First-principles data

## wurtzite GaN [P6$_3$mc], nitrogen vacancy next to an indium substitutional on gallium (VN–InGa), charge +3, atom: Ga with 3 N at 1.87 to 1.88 Å, 2.3 Å from the defect
r²SCAN results
ground-state partial charge on gallium from Bader analysis: 1.47 e
Bader charge difference Δq of Ga (defective minus pristine crystal): -0.14 e